DFT results

Task: estimate the r²SCAN+rVV10 result for rhombohedral As3 La8 Se4 Te1 in R-3m, #166.
Answer: real permittivity ε′ at 633 nm 4.0 and imaginary part of the dielectric constant at a wavelength of 633 nm 1.5

Q: What does r²SCAN give for orthorhombic Ga1 Sc2 Zn2 in Cmmm, #65?
A: The cell volume per atom is 17.7 A^3/atom.

Q: What does r²SCAN+U give for orthorhombic Bi1 Ca2 Cr1 O6 in Cmc21, #36?
A: The number of 6s electrons per bismuth atom in filled states is 1.7, the mean energy of the filled bismuth 6s states measured from the valence band edge is -8.98 eV, the number of 6p electrons per bismuth atom in filled states is 1.4, the mean energy of the filled bismuth 6p states measured from the valence band edge is -4.32 eV, the number of 3d electrons per chromium atom in filled states is 4.0 and the mean energy of the filled chromium 3d states measured from the valence band edge is -4.83 eV.

Q: What does r²SCAN give for orthorhombic Hf1 Sn2 in Fddd, #70?
A: The CIE L* is 79, the redness (a*) is 0.00, the b* coordinate in CIELAB colour space is 0.00 and the CIE 1976 a,b chroma is 0.00.